First-principles data

monoclinic FeAl2Mg2S6 (C2/m, no. 12) by DFT-r2SCAN → energy of formation -1.20 eV per atom
cubic Ir2Si (Fm-3m, no. 225) by RPA@PBEsol (remark: doubtful: it includes the strain energy of another functional's geometry) → energy of formation -0.39 eV per atom
orthorhombic RhKGeS4 (Imma, no. 74) by MACE-MPA-0 (machine-learned potential) → energy of formation -0.44 eV per atom
orthorhombic CuSrSe2 (Cmcm, no. 63) by DFT-r2SCAN → energy of formation -1.21 eV per atom
tetragonal Sn4InPd (P4/mmm, no. 123) by SCAN+rVV10 → energy of formation -0.13 eV per atom
orthorhombic W5Nb2Ta (Amm2, no. 38) by DFT-r2SCAN → energy of formation -0.07 eV per atom
Ta4VFe5 (P4/mmm) by DFT-PBEsol → energy of formation -0.16 eV per atom
Ge3Sn4C5 (P3m1) by DFT-PBEsol → energy of formation 0.80 eV per atom
V8Ni (I4/mmm) by DFT (LDA) (remark: doubtful: it includes the strain energy of another functional's geometry) → energy of formation -0.05 eV per atom
trigonal Co2Ag2In3Sb3 (P3m1, no. 156) by DFT-PBEsol → energy of formation 0.00 eV per atom
Fe3Pd4 (R3) by MACE-MPA-0 (machine-learned potential) → energy of formation -0.03 eV per atom
HfTa2W8 (C2/m) by vdW-DF-cx (remark: doubtful: it includes the strain energy of another functional's geometry) → energy of formation -0.04 eV per atom
Al4BAs3Sb2 (Cm) by MACE-MPA-0 (machine-learned potential) → energy of formation -0.18 eV per atom
rhombohedral ZrTi5CrN7 (R3m, no. 160) by SevenNet-l3i5 (machine-learned potential) → energy of formation -1.53 eV per atom
TiB2 (R-3m) by PET-OMat-S (machine-learned potential) → energy of formation -0.67 eV per atom [experiment: TiB2 (hexagonal, P6/mmm): formation enthalpy = -324.1 kJ/mol, or -1.12 eV/atom]
Na2MgHgF6 (R3), R3 order with 46% unlike pairs by vdW-DF (remark: doubtful: it includes the strain energy of another functional's geometry) → energy of formation -3.00 eV per atom
hexagonal ZrSc2O (P63/mmc, no. 194) by DFT-PBEsol → energy of formation -1.56 eV per atom
orthorhombic ordered K0.2Na0.8Cl (Immm, no. 71) by DFT (LDA) → energy of formation -1.98 eV per atom
rhombohedral Sn4MgSe5 (R-3m, no. 166) by rMS-RPBEl (remark: doubtful: it includes the strain energy of another functional's geometry) → energy of formation -0.48 eV per atom
Mg4Hf4Cu3AgAu4 (P-43m) by optB88-vdW (remark: doubtful: it includes the strain energy of another functional's geometry) → energy of formation -0.38 eV per atom
trigonal NbTaCa4O9 (P3c1, no. 158) by DFT-PBEsol → energy of formation -3.12 eV per atom
PtIrNi2Al4 (Pmm2) by WC (remark: doubtful: it includes the strain energy of another functional's geometry) → energy of formation -0.78 eV per atom
rhombohedral RuNa2Br6 (R-3, no. 148) by r2SCAN+rVV10 → energy of formation -1.18 eV per atom
orthorhombic ordered Mg0.5Cd0.5S0.5Se0.25Te0.25 (Amm2, no. 38) by DFT-PBEsol → energy of formation -0.85 eV per atom
monoclinic Zr2HfInN4 (P2/m, no. 10) by DFT-HSE06 → energy of formation -1.15 eV per atom
Ti2MnIr2NiAl2 (P-4m2) by DFT-HSE06 → energy of formation -0.78 eV per atom
orthorhombic Bi2HfSb (Cmc21, no. 36) by AM05 → energy of formation -0.15 eV per atom
NaAlSiO4 (I-4) by SevenNet-0+D3(BJ) (machine-learned potential) → energy of formation -2.82 eV per atom [experiment: NaAlSiO4 (nepheline, P63): formation enthalpy = -490.9 kcal/mol (298 K)]
trigonal Al6N2P3As (P3m1, no. 156) by SCAN+rVV10 → energy of formation -0.70 eV per atom
CaVB3O7 (Cmme) by PBE+U → energy of formation -2.95 eV per atom
tetragonal AlCo4Pt4 (I4/mmm, no. 139) by DFT (LDA) → energy of formation -0.25 eV per atom
ZrSi2 (P6422) by DFT-PBEsol → energy of formation -0.64 eV per atom [experiment: ZrSi2 (C49, Cmcm): formation enthalpy = -159 kJ/mol (298 K)]